Computed values

Compound, System, Method, Lattice parameter c [Å], Crystal density [g/cm3], Mean NN distance [Å], Shortest center-to-vertex distance in the Bi coordination polyhedron [Å], Longest Bi–X distance (X = first-shell neighbor) [Å], Mean lateral strain ε_lat [%], experiment
tetragonal scheelite VBiO₄, -1.5% uniaxial deformation along [110], DFT-PBEsol, 11.63, 7.151, 1.837, 2.396, 2.465, 0.521, "unstrained VBiO4 (pucherite, Pbcn): density 6.63 g/cm³ (calculated from unit cell, X-ray); unstrained VBiO4 (tetragonal scheelite type, I41/a): a = 5.147, c = 11.722 Å"